| Crystal | System | Theory | Remark | Result |
|---|---|---|---|---|
| amorphous SiO2 with 4.1 OH per nm², carrying the product of O-H* + Mo(C6H6)2 → O-Mo(C6H6)(C6H6·H)* | reaction Mo(C6H6)(C6H6·H)* + H2 → Mo(C6H6·H)(H2)* + C6H6 (with further changes of bonds, with the co-reactant's H-H bond parted), supercell area of 1.45 nm² | HSE06-D3(BJ)//r²SCAN+rVV10 | not checked against measurements; a lower path may exist; from a constrained structure, not a true saddle; one patch of a glass that a learned potential made; the precursor's own reaction is doubtful; the slab has a lower form | Ea from the adsorbed state 1.21 eV; energy of the transition state with respect to the separated reactants 1.10 eV |
| H₂O + F → HF + OH reaction with all species adsorbed on Ru(0001) | - | r²SCAN+rVV10//rev-vdW-DF2 | not checked against measurements | ΔE_rxn (species adsorbed separately) 0.32 eV |